Task: estimate the HSE06 result for a 2D slab of ordered ReSe1.5S0.5 (+1.5% equibiaxial in-plane strain) (remark: doubtful).
Answer: electron affinity 3.96 eV

Task: estimate the PBE result for a sheet of PbO (+1% biaxial strain in its plane).
Answer: electron affinity 2.09 eV

Q: What does WC give for a 2D slab of CdSeMoO6 (+1.5% equibiaxial in-plane strain)?
A: The electron affinity is 5.46 eV.

Task: estimate the PBE result for a sheet of PtSe2.
Answer: electron affinity 4.36 eV